Q: What does r²SCAN (VASP, relaxed) give for As for Si in the film (site 11, with 5 Ti and 2 Si as neighbours) at a contact of amorphous Ti0.50Si0.50 on Si, sample 6?
A: The segregation energy from the bulk is -0.17 eV, the shift of the electron barrier is 0.003 eV and the volume added by the dopant is 1.92 Å³.

Task: estimate the r²SCAN (VASP, relaxed) result for the As dopant occupying Si site 1 in plane 1 of an amorphous Co0.50Si0.50 contact to Si (1 Co and 3 Si nearest neighbors, sample 2).
Answer: segregation energy from the bulk -0.84 eV, shift of the electron barrier -0.210 eV and volume added by the dopant 4.09 Å³